Fe1 Ir4 Rh4 (space group I4/mmm), 193Ir Mössbauer spectroscopy / DFT-r2SCAN / Ir Mössbauer ΔEQ -0.70 mm/s / electric field gradient Vzz at Ir -4.50 ×10²¹ V/m² / quadrupole asymmetry parameter for iridium 0.29
Co5 Nb1 (space group Cmmm) / r2SCAN + spin-orbit coupling / magnetocrystalline anisotropy energy per unit volume 0.80 MJ/m³ / MCA energy 0.070 meV per magnetic atom / anisotropy field Ba 1.9 T / magnetic hardness parameter 0.93 / BH_max limit 234 kJ/m³
P63mc ZnS(10-10) on top of I4/mmm Bi2O2Se(101) / r2SCAN+rVV10 with HSE06 band edges / band offset CBM(ZnS) − CBM(Bi2O2Se) 1.58 eV
N1 O1 Se2 Tb3 (space group C2/m), sulfur dopant on a nitrogen site, Δμ at the growth limit of lowest defect ΔHf / r2SCAN with HSE06 band edges (remark: further charges may be stable) / ΔEf(q = +1) with the Fermi energy at the VBM -1.50 eV / ΔEf(q = 0) with the Fermi energy at the VBM 1.37 eV
C2 Cu1 Na1 (space group P4/mmm), at T = 300 K / DFT-r2SCAN / four-phonon percentage of the total scattering rate of heat-carrying phonons 10 / percentage of lattice thermal conductivity from wave-like tunnelling 1
Cs1 Cu1 F6 Hg1 (space group Imma) / DFT-r2SCAN / electric field gradient Vzz at Hg 19.3 ×10²¹ V/m² / quadrupole asymmetry parameter for mercury 0.77 / size of the Hg NMR quadrupolar coupling CQ 180 MHz / highest nuclear quadrupole resonance frequency of mercury 98.6 MHz
Ir1 Mg2 O8 Pt1 (space group Cmmm) / DFT-r2SCAN / electric field gradient Vzz at Mg 0.26 ×10²¹ V/m² / electric field gradient Vzz at Ir -19.8 ×10²¹ V/m² / quadrupole asymmetry parameter for iridium 0.10
Fe2 Ni5 Si1 (space group Pbam) / r2SCAN + spin-orbit coupling / magnetocrystalline anisotropy energy per unit volume 0.16 MJ/m³ / MCA energy 0.012 meV per magnetic atom / anisotropy field Ba 0.32 T / magnetic hardness parameter 0.36
Al1 O9 V3 (space group C2/c), manganese dopant on a vanadium site, Wyckoff position 4e (0, 0.49, 0.25), at the chemical potential limit most favorable to the defect / r2SCAN with HSE06 band edges (remark: further charges may be stable) / ΔEf(q = +2) with the Fermi energy at the VBM -0.06 eV / ΔEf(q = +1) with the Fermi energy at the VBM 0.54 eV / ΔEf(q = 0) with the Fermi energy at the VBM 1.88 eV / ΔEf(q = -1) with the Fermi energy at the VBM 4.79 eV
amorphous Ge34Sb30Te36 / r2SCAN with HSE06's shift (remark: a learned potential made the glass; this method failed a lab check: Tauc gap, between like materials) / theoretical band gap energy by the Tauc method 0.302 eV
Au4 Pd4 Ti1 (space group I4/mmm), 197Au Mössbauer spectroscopy / DFT-r2SCAN / Au Mössbauer ΔEQ 0.81 mm/s / electric field gradient Vzz at Au 7.39 ×10²¹ V/m² / quadrupole asymmetry parameter for gold 0.44
Mn2(SO4)3 (space group R-3), at 300 K / r2SCAN+U / phononic part of the thermal conductivity 2.2 W/(m·K) / κL (isotopically pure) 2.2 W/(m·K) / κL at 100 nm grain size 1.7 W/(m·K) / lattice contribution to the thermal diffusivity 1.1 mm²/s / specific-heat-weighted anharmonic phonon linewidth in percent of frequency 1.9